r2SCAN with semicore states run on low-density amorphous structure of InGaZnO₄ at 5.53 grams per cubic centimetre, Zn atom (bonded to 5 O at 1.99 to 2.32 Å), undefected host, quenched structure no. 1 (remark: such values missed their lab check; a learned potential made the glass) finished: C_Q(⁶⁷Zn) = 29.3 MHz